Cr(SH)S (space group Pnma)
functional: DFT-r2SCAN
energy above hull (E_hull): 0.0 meV/atom
cohesive energy of the solid: 3.66 eV per atom
theoretical density: 3.21 g/cc

Np2Au3Al4Si2 (space group Cmmm)
functional: DFT-r2SCAN
average Bader volume of Np: 22.1 Å^3
average Bader volume of Au: 33.5 Å^3
average Bader volume of Al: 7.8 Å^3
average Bader volume of Si: 19.2 Å^3

Ni3Co3Te8 (space group R-3m)
functional: DFT-r2SCAN
bulk modulus B_0: 89 GPa

Rh4Zn3Ga (space group P4/mmm)
functional: DFT-r2SCAN
reflectivity (450 nm): 50 %
reflectivity (550 nm): 49 %
reflectivity (633 nm): 47 %
reflectivity (650 nm): 47 %